PBEsol on r2SCAN geometries run on gallium(III) nitride (GaN) (#186), 1/3[1̄1̄23](112̄2) slip, d = 1.02 Å between the atomic planes on either side of the cut (remark: not checked against measurements) finished: unstable stacking fault energy (relaxed only along the normal) = 3202 mJ/m²
DFT-HSE06 run on interstitial H in amorphous InGaZnO4 of low density (4.75 g/cm³), 168-atom sample no. 8 (remark: a learned potential made the glass; the activation energy is too high, to judge by measurements) finished: long-range migration barrier from the deepest site (charge +1) = 1.89 eV
RPBE//rev-vdW-DF2 run on decomposition of chemisorbed or physisorbed CH₃C(O)CHC(CH₂)O to surface-bound CH₃CCHC(CH₂)O and O on Al/Co-terminated CoAl(110) (remark: not checked against measurements) finished: reaction energy (each species adsorbed separately) = -0.20 eV
ωB97X-D3(BJ) run on gaseous Rh(acac)3, acac: acetylacetonate finished: dipole moment = 0.01 D
r2SCAN+rVV10 run on NH₃ on clean monoclinic HfO₂(1̄11), not dissociated, surface concentration 0.76E14 cm-2 finished: deformation energy of the surface = 0.20 eV, deformation energy of the adsorbate = 0.01 eV, interaction energy of the deformed adsorbate and surface = -1.64 eV, nonlocal dispersion term of the adsorption energy = -0.16 eV, zero-point energy change on adsorption = 0.13 eV, highest harmonic wavenumber of the adsorbate = 3578 cm-1
harmonic transition-state theory on RPBE//rev-vdW-DF2 run on reaction AlH3(N(CH3)3)* → AlH2(N(CH3)3)* + H* on Al-terminated θ-CuAl2(001) precovered with 1.1 acac per nm², 1.83 nm² cell, acac: acetylacetonate (remark: may be too fast, as any rise to the separated fragments isn't counted) finished: log10 of the forward rate constant in s⁻¹ (200 °C) = 7.5, log10 of the forward rate constant in s⁻¹ (300 °C) = 8.5, log10 of the forward rate constant in s⁻¹ (400 °C) = 9.3, log10 of the reaction probability per collision from the gas (300 °C, if the layer doesn't block it) = -3.0
ωB97M-V//ωB97X-D3(BJ) run on GeCl₃⁺ formation via neutral loss of GeH₃ from Ge(GeH₃)Cl₃⁺ in the gas phase (remark: not checked against measurements) finished: dissociation energy at 0 K = 1.50 eV
DFT-r2SCAN run on Al₂Ti (#65), Ti_Al-V_Al pair, with b the longer of the a and b axes (remark: this method missed its lab check on diffusion in compounds; uses lower magnetic states in which it wasn't relaxed) finished: effective formation energy (stoichiometric crystal at 300 °C) = 2.82 eV
r2SCAN with semicore states run on amorphous In-Ga-Zn oxide (In:Ga:Zn = 2:1:2), In atom (bonded to 5 O at 2.09 to 2.31 Å), defect-free, quenched sample 4 (remark: such values missed their lab check, which had only other elements; a learned potential made the glass) finished: quadrupole coupling C_Q of ¹¹⁵In = 194 MHz
optB88-vdW//r2SCAN+rVV10 run on amorphous SiO₂ with 4.1 OH/nm², butylsilane adsorbed, surface cell area 1.45 nm² (remark: not checked against measurements; one patch of a glass that a learned potential made; the slab has a lower form) finished: molecular adsorption energy (negative if bound) = -0.94 eV
harmonic transition-state theory on optB88-vdW//rev-vdW-DF2 run on reaction Mo(N(CH3)2)3(NH)* + H* → Mo(N(CH3)2)2(NH)* + HN(CH3)2* on Mo/N-terminated β-Mo2N(001) (remark: the same calculation in rev-vdW-DF2 missed its lab check on barriers; the saddle is only one stage's, and another may be higher; DFT didn't follow the whole path) finished: log10 of the forward rate constant in s⁻¹ (200 °C, per site at unit coverages) = -2.7, log10 of the forward rate constant in s⁻¹ (300 °C, per site at unit coverages) = -0.1, log10 of the forward rate constant in s⁻¹ (400 °C, per site at unit coverages) = 1.7, log10 of the backward rate constant in s⁻¹ (300 °C, per site at unit coverages) = 3.1
r2SCAN+rVV10//rev-vdW-DF2 run on elementary step Al(N(CH₃)₂)3F* → Al(N(CH₃)₂)3* + F* over the Al–Rh-terminated (110) surface of RhAl (remark: this method puts whole depositions too far uphill) finished: reaction energy (each species adsorbed separately) = 0.59 eV
PBEsol ΔSCF on r2SCAN+rVV10 geometries run on clean (001)-oriented C54 TiSi₂ surface, surface Ti atom (bonded to 8 Si; 0.1 Å below the surface's top heavy atom; one of 8 alike) (remark: its lab check passed, but had no case like this; the thin slab distorts; the surface is metastable, as it has a lower form) finished: core-level Ti 2p3/2 binding-energy shift (relative to the substrate's own line) = 0.36 eV
HSE06 on r2SCAN geometries run on amorphous In-Ga-Zn oxide (In:Ga:Zn = 4:1:1), O atom (bonded to 2 In and 2 Zn; 3.96 Å from the defect) at interstitial H (charge +1; as a hydroxyl; nearest metals Zn at 2.5 Å, In at 2.6 Å, Ga at 2.6 Å, In at 2.7 Å and In at 3.0 Å) (remark: such values missed their lab check; a learned potential made the glass) finished: quadrupole coupling C_Q of ¹⁷O = -2.44 MHz
r2SCAN with HSE06 band edges run on α-Si3N4 (P31c), interstitial P, with the pure elements as reservoirs (remark: a lower state may be missing; not checked against measurements) finished: formation energy with Fermi level in mid gap = 5.35 eV, most stable charge with Fermi level in mid gap = 0.00 e
r2SCAN+rVV10 run on Si(111), with one H on each top Si atom, etch step (*Si)SiCl3 → *SiCl + SiCl2(g) (SiCl2 leaving), 1.15 nm² cell finished: zero-point correction to the activation barrier = -0.04 eV, zero-point correction to the reaction energy (to the separated products) = -0.06 eV
HSE06-D3(BJ)//r2SCAN+rVV10 run on a-Al₂O₃ with 7.2 F/nm², ligand transfer F* + SiCl2(CH3)2 → Cl* + SiFCl(CH3)2, which hands Cl to a top Al atom (originally bonded to 2 O and 2 F), 1.11 nm² supercell (remark: r2SCAN+rVV10 missed its lab check on barriers; one patch of a glass that a learned potential made; the barrier may be largely the molecule's release from another site; the surface is metastable, as it has a lower form) finished: activation barrier (from the adsorbed state) = 0.86 eV, transition-state energy (relative to the separated reactants) = -0.01 eV, reverse barrier (from the adsorbed products) = 0.97 eV
PBE0-D3(BJ) run on gaseous Ti(OMe)4(AsH3) finished: dipole moment = 0.55 D, HOMO energy = -7.62 eV, theoretical HOMO-LUMO gap = 6.96 eV, zero-point energy = 496.9 kJ/mol, standard entropy at 298 K = 632 J/(mol K), harmonic wavenumber of the strongest infrared band = 1192 cm-1
harmonic transition-state theory on optB88-vdW//rev-vdW-DF2 run on reaction Ru(C2H5)Cp(CO)2* → Ru(C2H4)Cp(CO)2* + H* on Ru(0001) precovered with 1.9 (Cp) per nm², supercell area of 1.59 nm² (remark: the same calculation in rev-vdW-DF2 missed its lab check on clean surfaces' barriers; may be too fast, as any rise to the separated fragments isn't counted) finished: log10 of the forward rate constant in s⁻¹ (200 °C) = 4.4, log10 of the forward rate constant in s⁻¹ (300 °C) = 5.9, log10 of the forward rate constant in s⁻¹ (400 °C) = 7.0, log10 of the reaction probability per collision from the gas (300 °C, if the layer doesn't block it) = 0.0
LAK on r2SCAN geometries run on amorphous In-Zn-O with In:Zn = 1:3, O atom (neighbours Zn at 1.94 Å (which has 4 O), Zn at 1.96 Å (3 O), In at 2.20 Å (5 O), Zn at 2.21 Å (5 O); 2.81 Å from the defect) at an O vacancy (charge +1; the missing O was bonded to 1 In and 3 Zn; nearest metals Zn at 1.9 Å, Zn at 2.0 Å, Zn at 2.1 Å, In at 2.2 Å and Zn at 3.1 Å) (remark: not checked against measurements; a learned potential made the glass; it may ionize in a larger cell; this form is never the stable one in HSE06) finished: isotropic ¹⁷O hyperfine coupling = -48.5 MHz, principal ¹⁷O hyperfine value (smallest in size) = -38.4 MHz, principal ¹⁷O hyperfine value (middle in size) = -38.5 MHz, principal ¹⁷O hyperfine value (largest in size) = -68.5 MHz
DD-RSH-CAM run on yttrium aluminum garnet (Y₃Al₅O₁₂), interstitial Ta atom (Taᵢ) (remark: a lower state may be missing; spin-orbit coupling matters here, and is left out; less sure for a partly filled d or f shell; the host's gap may be too wide; this method missed its lab check) finished: transition level above valence band (+1/-1) = 7.21 eV, transition level below conduction band (+1/-1) = 0.88 eV
ωB97X-D3(BJ) run on gaseous BCl(NH2)⁻, singlet, anion of: amidochloroboron finished: Hirshfeld charge on the B atom = -0.43 e, Hirshfeld charge on the Cl atom = -0.38 e, Hirshfeld charge on the amido ligand = -0.19 e
DFT-HSE06 run on cubic scandium(III) oxide (#206), In-for-Sc substitution (In(Sc)), site 8a, first coordination shell 6 × O, average site–O distance 2.12 Å (remark: this charge state isn't settled) finished: distance from the In atom to its nearest neighbour, O (charge +1) = 2.14 Å, displacement of the In atom from the lattice site (charge +1) = 0.06 Å, distance from the In atom to its nearest neighbour, O (charge 0) = 2.17 Å, displacement of the In atom from the lattice site (charge 0) = 0.00 Å, distance from the In atom to its nearest neighbour, O (charge -2) = 2.47 Å, displacement of the In atom from the lattice site (charge -2) = 0.51 Å
r2SCAN+rVV10 run on bare GaAs(110) surface, surface Ga atom (bonded to 3 As, and to O of the adsorbate; 0.5 Å below the adsorbate-free surface's top heavy atom; one of 2 alike) beside the adsorbed product of the step MoO2Cl2 → MoO2Cl* + Cl*, adsorbed at an areal density of 0.74/nm² (remark: the product may have lower forms) finished: shortest bond length Ga-As = 2.42 Å, longest bond length Ga-As = 2.45 Å, bond length Ga-O (to the adsorbate) = 2.15 Å
harmonic transition-state theory on r2SCAN+rVV10//rev-vdW-DF2 run on the reaction CH3CH2CH3* → CH3CH2CH2* + H* on Si-terminated TiSi(210) (axes b < c < a) (remark: the same calculation in rev-vdW-DF2 missed its lab check on barriers) finished: log10 of the forward rate constant in s⁻¹ (200 °C) = 1.3, log10 of the forward rate constant in s⁻¹ (300 °C) = 3.1, log10 of the forward rate constant in s⁻¹ (400 °C) = 4.4, log10 of the backward rate constant in s⁻¹ (300 °C, per site at unit coverages) = 7.5, log10 of the reaction probability per collision from the gas (300 °C) = -8.6
PBEsol on HSE06 geometries run on 4H-carborundum, Cr-for-Si substitution (Cr(Si)), 4H polytype, charge -2, spin 2, on the quasi-cubic site of Si, about C3v symmetry, nucleus: Si with 4 C at 1.81 to 1.90 Å, 3.08 Å from the atom with the most spin, mean of 6 alike (remark: the isotropic part lacks core polarization) finished: isotropic ²⁹Si hyperfine coupling a = -12.7 MHz, axial ²⁹Si hyperfine coupling b (A∥ = a + 2b) = -0.41 MHz
HSE06 on r2SCAN+rVV10 geometries run on tetragonal (P42/nmc) Hf₀.₅Zr₀.₅O₂ co-doped with 3.12 at.% Lu and 3.12 at.% Ta (cation basis), zero stress, one Hf₁₅Zr₁₅LuTaO₆₄ special quasirandom structure (SQS) (remark: not checked against measurements) finished: highest filled level relative to the polar Pca21 phase's (aligned at the anions) = -0.15 eV, lowest empty level relative to the polar Pca21 phase's (aligned at the anions) = 0.08 eV
r2SCAN+rVV10 run on AlN(0001)-2x2 (clean, with Al adatoms), reaction H2(g) → H* + H* (dissociative adsorption; H goes to the Al rest atom and H to the Al adatom) at an adatom and the nearest rest atom (bare Al and bare Al), cell area 1.00 nm² finished: change in the cell's outward dipole (at the transition state, from the surface before the step) = 0.06 e Å, change in the cell's outward dipole (with the products adsorbed, from the surface before the step) = 0.02 e Å
DFT (LDA) run on polar o-HfO₂ with 3.12% of the cations replaced by Ba and 1.56% of the O sites left vacant as compensation, fully relaxed (zero stress), one Hf₃₁BaO₆₃ SQS realization, single ferroelectric domain, Voigt axes 1 ∥ long lattice vector and 3 ∥ P counted from fluorite (remark: not checked against measurements) finished: elastic constant C44 = 93 GPa, elastic constant C55 = 94 GPa, elastic constant C66 = 129 GPa
DFT-PBEsol run on YZn₅ (#191), geometry optimized at the r²SCAN level finished: ballistic conductance per area (across the (0001) plane) = 0.521 ×10¹⁵ S/m², ballistic conductance per area (across the (10-10) plane) = 0.493 ×10¹⁵ S/m², ballistic conductance per area (across the (11-20) plane) = 0.512 ×10¹⁵ S/m², ballistic conductance per area (across the (10-11) plane) = 0.560 ×10¹⁵ S/m²
HSE06 on r2SCAN geometries run on amorphous In-Ga oxide (In:Ga = 1:5), O atom (bonded to 2 In and 2 Ga at 1.87 to 2.57 Å), defect-free, quenched sample 2 (remark: such values missed their lab check; a learned potential made the glass) finished: quadrupole coupling C_Q of ¹⁷O = 3.48 MHz
r2SCAN with HSE06 band edges run on ordered Ga₀.₁₂₅Al₀.₈₇₅N (#8), Na-for-Al substitution (Na(Al)), atomically ordered alloy, substitution at the 2a Wyckoff site, 4 neighbouring N atoms, average site–N distance 1.90 Å, atoms exchanged with the pure elements (remark: a lower state may be missing; not converged with the cell's size; not checked against measurements) finished: formation energy with Fermi level in mid gap = 5.74 eV, most stable charge with Fermi level in mid gap = -2 e